According to r2SCAN0, MnBa35O36 (P3m1) (remark: the magnetic order is undecided) has a net magnetization of 0.07 μB/atom.

According to DFT (r2SCAN), SnRh2Hf2Te (P-4m2) has a net magnetization of 0.00 μB/atom.

At the DFT (r2SCAN) level, YCoAl2 (Cmcm) shows a net magnetization of 0.00 μB/atom.

According to DFT (r2SCAN), Ru2BaAs2 (Fddd) has a net magnetization of 0.00 μB/atom.

At the r2SCAN+rVV10 level, CsZnCoTe3 (C2221) shows a net magnetization of 0.00 μB/atom.

According to r2SCAN+rVV10, Mo3Zn2O8 (P63mc) has a net magnetization of 0.00 μB/atom.

According to DFT (r2SCAN), Ti16Ru15Te (Fm-3m) has a net magnetization of 0.00 μB/atom.

At the DFT (r2SCAN) level, AlPt5Fe3 (C2) shows a net magnetization of 1.17 μB/atom.

At the r2SCAN+U level, tetragonal LiMnO2 (I41/amd) shows a net magnetization of 0.00 μB/atom.

At the DFT (r2SCAN) level, Zn3PCl2F (Pm) shows a net magnetization of 0.00 μB/atom.

According to DFT (r2SCAN), V2NiO4 (Imma) has a net magnetization of 0.29 μB/atom.

According to r2SCAN+D4, Bi3Rh2I2 (R-3m) has a net magnetization of 0.00 μB/atom.

According to r2SCANh, Cu2SrSiSe4 (C2) has a net magnetization of 0.00 μB/atom.

At the r2SCAN+rVV10 level, ordered CsTe0.5Se1.5 (P21/c) shows a net magnetization of 0.00 μB/atom.

At the r2SCAN+rVV10 level, lithium indium oxide (Pnma) shows a net magnetization of 0.00 μB/atom.

At the DFT (r2SCAN) level, Ag2Ga2TeS3 (C2) shows a net magnetization of 0.00 μB/atom.